Computed values

Task: estimate the PET-OMAD-S (machine-learned potential) result for 21R-SiC (R3m, No. 160).
Answer: relative energy E_rel (reference: P63mc structure) -1.02 meV atom⁻¹